We ran r²SCAN with HSE06 band edges on an O dopant on a P site (O_P) in rhombohedral Ag2Cd3P10 in No. 160 (9b site (0.18, 0.82, 0.24), under growth conditions most favorable to the defect) (remark: further charges may be stable) and found that its defect formation energy with EF halfway between the VBM and CBM is 2.10 eV.